Computed values

At the r2SCAN+D3(BJ) level, Sn$_{2}$Pd$_{3}$Sc$_{2}$ (space group R3m) shows an energy of formation of -0.92 eV per atom. At the DFT-HSE06 level, NiSrBa$_{2}$O$_{4}$ (space group C2/c) shows a net moment of 0.25 μB per atom. According to DFT-HSE06, RbCsTe$_{2}$ (space group Pmc2$_{1}$) (+2% biaxial strain in the (001) plane, other dimensions held) (remark: without LO-TO splitting) has a top optical phonon of 176 cm⁻¹. According to PBEsol+DMFT, NiTiCaAs$_{2}$ (space group I$\bar{4}$m2) has a largest lasting moment of a d shell in the paramagnet of 0.092 μB, a largest instantaneous moment of a d shell of 1.624 μB and a mass enhancement of the quasiparticles of 1.294.